First-principles data

Within ωB97M(2) with measured sublimation enthalpies and rev-vdW-DF2's formation energy of the solid, the reaction 2 Ru(dmbd)(CO)3(g) + 9 SiH2Cl2(g) → Ru2Si3(s) + 6 SiHCl3(g) + 4 CH3CCH(g) + 6 CO(g) + 8 H2(g) (dmbd: 2,3-dimethylbutadiene) (remark: the same calculation in ωB97M-V missed its lab check) is found to have a reaction enthalpy at 298 K of 7.69 eV.